{"compound": "adsorbed HCO on Ru(0001) with preadsorbed O at 9.8 atoms/nm²", "system": "A = 1.02 nm²", "method": "r2SCAN+rVV10//rev-vdW-DF2", "remark": "the same calculation in rev-vdW-DF2 missed its lab check on clean surfaces", "formation energy taking CH₄(g), H₂O(g) and H₂(g) as reference states [eV]": 1.70}
{"compound": "bare Ge(100), with buckled dimers (p(2×2))", "system": "Si atom (bonded to H and 3 N) of intact adsorbed SiH(NMe2)3, coverage 0.78 per nm²", "method": "r2SCAN on r2SCAN+rVV10 geometries", "Si Bader charge (ground state) [e]": 2.92, "net Bader charge of the core-ionized silicon atom, core-hole charge included [e]": 2.51, "increase in the adsorbate's Bader electron population with the core hole (an overestimate of the charge transfer)": 0.28}
{"compound": "amorphous In-Ga-Zn-O (In:Ga:Zn = 2:1:1)", "system": "In atom (bonded to 5 O; to 6 O without the defect; 2.69 Å from the defect) at an O vacancy (charge +2; the missing O was bonded to 1 In, 2 Ga and 1 Zn; nearest metals Ga at 2.1 Å, Ga at 2.3 Å, In at 2.7 Å, Ga at 3.0 Å and Zn at 3.0 Å)", "method": "HSE06 on r2SCAN geometries", "remark": "such values missed their lab check, which had only other elements; a learned potential made the glass; includes a lasting rearrangement of the glass", "¹¹⁵In NQCC (C_Q) [MHz]": 283}
{"compound": "α-aluminum(III) oxide", "space_group": "R3̄c", "system": "Mg at the Al position adjacent to Ga at the Al position (Mg_Al–Ga_Al), charge 0, spin 1/2, about C1 symmetry, nucleus: Mg with 6 O at 1.94 to 2.07 Å, part of the defect, 2.02 Å from the atom with the most spin", "method": "HSE06", "magnesium-25 quadrupole coupling constant eQV_zz/h [MHz]": 5.13, "quadrupole asymmetry parameter": 0.88, "site spin magnetisation (Voronoi-cell integration) [electrons]": -0.002, "spin-up minus spin-down s occupation in the atom's PAW sphere [electrons]": -0.001, "atomic p spin population ρp (PAW sphere) [electrons]": -0.001}
{"compound": "one adsorbed P atom on the bare (101̄0) surface of AlN", "method": "PBEsol", "remark": "not checked against measurements", "adatom binding energy relative to the free atom (negative = bound) [eV]": -3.091}
{"compound": "polar orthorhombic (Pca21) ZrO2 with Y on 6.25% of the cation sites and W on 3.12% of the cation sites", "system": "stress-free, one quasi-random Zr29Y2WO64 cell", "method": "r²SCAN", "remark": "not checked against measurements", "mean electronic dielectric constant": 5.03}
{"compound": "B-N bond hydrolysis of B(NH₂)(OH)-NHB(NH₂)₂ (BN cluster model) in water", "system": "neat H₂O, 3 added explicit H₂O, associative route other than the lowest-lying one located", "method": "r2SCAN-D4/SMD//B3LYP-D4", "remark": "this method missed its lab check", "Gibbs free energy of activation ΔG‡ at 25 °C for the greatest climb from the reactants or any previously reached minimum [kJ/mol]": 75.7}
{"compound": "In on P's site near the interface of pseudomorphic In0.5Ga0.5As on InP(001)", "system": "8.1 Å into the InP from interface 1, at a site bonded to 4 In", "method": "HSE06", "remark": "one site in one model; not converged with the cell's size; this method missed its lab check", "effective correlation energy U (negative for negative-U behavior), charge state +1 [eV]": 0.36}
{"compound": "alpha-quartz germanium(IV) oxide", "space_group": "P3₁21", "system": "Y at the Ge position adjacent to F at the O position (Y_Ge–F_O), charge -1, spin 1/2, about C1 symmetry, nucleus: O with 2 Ge at 1.74 to 1.77 Å, 3.41 Å from the atom with the most spin", "method": "HSE06", "remark": "this charge is never the stable one", "¹⁷O principal hyperfine coupling constant (smallest in magnitude) [MHz]": -12.3, "¹⁷O A-tensor eigenvalue of intermediate magnitude [MHz]": -12.3, "¹⁷O A-tensor eigenvalue of largest magnitude [MHz]": -15.0, "core spin-polarisation contribution to A_iso(¹⁷O) [MHz]": 0.32}
{"compound": "bare monoclinic HfO₂(1̄11)", "system": "reaction SiH4 → SiH3* + H* (dissociative adsorption), simulation cell of area 1.31 nm²", "method": "r2SCAN+rVV10", "remark": "charges from the smooth valence density", "AIM charge of the reacting Hf atom in the transition structure [e]": 2.57, "AIM charge of the reacting O atom in the transition structure [e]": -1.50, "AIM charge of the reacting Si atom in the transition structure [e]": 2.76, "AIM charge of the reacting H atom in the transition structure [e]": -0.53}
{"compound": "the reaction NH* + O* → OH* + N* on Si-terminated HfSi(210) (axes b < c < a)", "method": "r2SCAN+rVV10//rev-vdW-DF2", "remark": "not checked against measurements", "reaction energy E_rxn, non-interacting separate adsorbates [eV]": 1.20}
{"compound": "Ge dangling bond back-bonded to three O atoms near the GeO₂/Ge(001) interface", "system": "3.7 Å into the amorphous GeO2 from interface 2, total charge 0, reaction: Ge-H + NH3 → Ge-NH2 + H2", "method": "r2SCAN + transition-state theory with a kT/h prefactor", "remark": "one path at one site in one model; the bonds that change differ from those named; more than one step, with one saddle converged; not checked against measurements", "log10(kf/s⁻¹) with zero-point energy correction at 125 °C": -2.1, "log10(kf/s⁻¹) with zero-point energy correction at 400 °C": 4.3}
{"compound": "amorphous In-Ga-Zn oxide (In:Ga:Zn = 2:1:2)", "system": "O atom (bonded to 3 In; 3.07 Å from the defect) at an O vacancy holding one H (charge +1; as H on metal; the missing O was bonded to 1 Ga and 3 Zn; nearest metals Zn at 2.0 Å, Zn at 2.2 Å, Ga at 2.3 Å, Zn at 2.7 Å and Zn at 3.3 Å)", "method": "r²SCAN", "remark": "such values missed their lab check; a learned potential made the glass", "C_Q(¹⁷O) [MHz]": 2.70, "η (EFG)": 0.25}
{"compound": "single O atom inserted into amorphous Ru₇₂B₂₈", "system": "average over simulation cells, without tunneling correction", "method": "RPBE + harmonic transition-state theory on rescaled r2SCAN geometries and vibrations", "remark": "not checked against measurements; a most stable site has a host atom moved to another place, and a lower one may have been missed; an unconverged hop may be higher; leaves out a cell with no converged saddle; for H in metallic glasses such barriers are mostly above the measured ones; a learned potential made the glass; may be off by several orders of magnitude", "base-10 logarithm of the diffusivity in m²/s at 25 °C": -33.8, "base-10 logarithm of the diffusivity in m²/s at 100 °C": -28.4, "base-10 logarithm of the diffusivity in m²/s at 400 °C": -18.8}
{"compound": "single interstitial In atom in a-Ni₆₀Nb₄₀", "system": "starting positions at the largest voids, after relaxation, mean over sites", "method": "PBEsol on r2SCAN geometries", "remark": "the same calculation in r2SCAN missed its lab check; a learned potential made the glass; single hops understate the barrier to diffusion", "lowest single-hop migration barrier [eV]": 1.48}
{"compound": "ZnTe (F-43m) with Na on 6.25% of the Zn sites (1.1×10²¹ cm⁻³)", "system": "periodic array of neutral dopants, at the undoped r2SCAN+rVV10 lattice, no spin-orbit coupling", "method": "HSE06 on r2SCAN geometries", "remark": "not checked against measurements", "VBM position above EF in the charged, jellium-compensated undoped cell with the same hole count [eV]": 0.260}
{"compound": "amorphous In-Ga-Zn-O (In:Ga:Zn = 10:1:1)", "system": "O atom (bonded to 3 In and 1 Ga; 3.94 Å from the defect) at interstitial H (charge +1; as a hydroxyl; nearest metals Zn at 2.5 Å, In at 2.8 Å, In at 2.9 Å, In at 2.9 Å and In at 3.0 Å)", "method": "r²SCAN", "remark": "such values missed their lab check; a learned potential made the glass; the sign means little, as η is near 1", "C_Q(¹⁷O) [MHz]": -2.23, "η (EFG)": 0.90}
{"compound": "rhombohedral yttrium oxide fluoride", "system": "Re at the Y position (Re_Y)", "method": "DD-RSH-CAM", "Re–O nearest-neighbour bond length for charge +4 [Å]": 1.71, "displacement of Re from the lattice site in charge state +4 [Å]": 0.29, "Re–O nearest-neighbour bond length for charge +3 [Å]": 1.73, "displacement of Re from the lattice site in charge state +3 [Å]": 0.28, "Re–O nearest-neighbour bond length for charge +2 [Å]": 1.84, "displacement of Re from the lattice site in charge state +2 [Å]": 0.27}
{"compound": "fluorine-doped TiO₂ in the anatase (I41/amd) structure (F on 3.12% of O sites, 1.8×10²¹ F atoms per cm³)", "system": "without spin-orbit coupling, periodic arrangement of neutral dopant atoms, undoped bulk r2SCAN cell dimensions", "method": "LAK on r2SCAN geometries", "remark": "the same calculation in HSE06 missed its lab check", "free-carrier optical mass for light polarised along c (rigid-band host, equal electron concentration) [m_0]": 13.5, "Drude effective mass transverse to the c axis of the dopant-free host with the same number of electrons in rigid bands [m_0]": 0.782}
{"compound": "H-terminated Si(100)-(2×1) (one H per dimer atom)", "system": "one impact of a neutral 25 eV He atom, normal incidence, aim point 0.1 Å from the highest-lying Si, line–atom distances 0.58 Å (H, 1.4 Å above top) and 0.10 Å (Si, at top), 0 K slab, at the peak of the force on the projectile", "method": "RPBE on r2SCAN geometries", "remark": "not checked against measurements; one trajectory, not a mean", "potential energy change ΔE_pot from the resting slab and far-off projectile [eV]": 12.86}
{"compound": "Al(CH₃)₂Cl on the Al/Sc-terminated (111) surface of Al₃Sc at an initial N(CH₃)₂ coverage of 4.3 nm⁻²", "system": "A = 1.16 nm²", "method": "r2SCAN+rVV10//rev-vdW-DF2", "remark": "the same calculation in rev-vdW-DF2 missed its lab check on clean surfaces; the surface itself rearranges; the layer rearranges into a higher form than its reference, and a lower one may exist; an adsorbed state may be short-lived", "E_ads (negative if bound) [eV]": -1.40, "adsorption energy penalty vs. the clean surface (positive = weaker binding) [eV]": 0.10}
{"compound": "monoclinic zirconium(IV) oxide", "system": "Ta at the Zr position adjacent to Sr at the Zr position (Ta_Zr–Sr_Zr), ground-state structure at each charge state q", "method": "HSE06", "remark": "the supercell may bias an open shell's anisotropy; not checked against measurements", "linear strain dependence of the formation energy under in-plane biaxial tension on (001), defect charge -2, Fermi level pinned at the valence band edge [meV/%]": -278, "formation energy change per unit tensile strain under [100] uniaxial stress, q = -2, EF at the valence band maximum [meV/%]": -132}
{"compound": "tetragonal rutile tin(IV) oxide", "system": "Hf interstitial migration, path: the lowest for long-range travel along one line, charge +4", "method": "r²SCAN", "remark": "a rival form or path lies close; not checked against measurements", "migration barrier at a hydrostatic volumetric strain of -1.5% [eV]": 1.216, "migration barrier at a hydrostatic volumetric strain of +1.5% [eV]": 1.141, "migration energy at -2% biaxial strain in the (001) plane [eV]": 1.446, "migration energy at +2% biaxial strain in the (001) plane [eV]": 0.894, "migration energy at -1% strain under uniaxial stress along [100], most favorable orientation [eV]": 1.326, "migration energy at +1% strain under uniaxial stress along [100], most favorable orientation [eV]": 1.265}
{"compound": "ordered Hf₀.₅Zr₀.₅O₂", "space_group": "P2₁", "system": "Au at the Hf position (Au_Hf), chemically ordered alloy", "method": "r²SCAN", "remark": "the spin is unsure", "number of unpaired electrons in the +1 charge state": 0.0, "number of unpaired electrons in the 0 charge state": 1, "number of unpaired electrons in the -1 charge state": 0.0, "number of unpaired electrons in the -2 charge state": 1, "number of unpaired electrons in the -3 charge state": 0.0, "local magnetic moment on the Au atom in charge state 0, within its PAW sphere [μB]": 0.33}